Simulation summary

Within SG4, the cesium lanthanum bismuth selenide Cs2LaBiSe4 in P2/m (remark: doubtful: it includes the strain energy of another functional's geometry) is found to have an E_form of -1.24 eV atom⁻¹.
Within MS2, Rb2AuCuSe2 in C2/m (remark: doubtful: it includes the strain energy of another functional's geometry) is found to have an E_form of -0.71 eV atom⁻¹.
Within HSE06, Ta3Zr5 in P4/mmm (remark: doubtful: it relaxed to a cell whose proportions differ from the given one's by over 8%) is found to have an E_form of 0.23 eV atom⁻¹.
F2Fe2OS2Sr2 in I4/mmm was studied in PBEsol, where its E_form equals -2.07 eV atom⁻¹.
the gallium aluminum antimonide Ga5Al3Sb8 in P3m1 was studied in PET-OMat-S (machine-learned potential), where its E_form equals -0.14 eV atom⁻¹.
the strontium magnesium phosphide Sr2MgP2 in Cmc2_1 was studied in r2SCAN, where its E_form equals -1.24 eV atom⁻¹.
Hf2Se2Te4W in P3m1 was studied in r²SCAN+rVV10, where its E_form equals -0.76 eV atom⁻¹.
Within LDA, CsIn3Br4 in Cmmm (remark: doubtful: it includes the strain energy of another functional's geometry) is found to have an E_form of -1.03 eV atom⁻¹.
the lithium tantalum niobium oxide Li4Ta3NbO12 in Im-3m was studied in PBEsol, where its E_form equals -2.57 eV atom⁻¹.
Ca2AuCu in Amm2 was studied in OFR2 (remark: doubtful: it includes the strain energy of another functional's geometry), where its E_form equals -0.46 eV atom⁻¹.
the Mg-Pt-Pd compound MgPtPd2 in P4/mmm was studied in rSCAN (remark: doubtful: it includes the strain energy of another functional's geometry), where its E_form equals -0.53 eV atom⁻¹.
Within r2SCAN, Cd4TeO3 in P-43m is found to have an E_form of -0.86 eV atom⁻¹.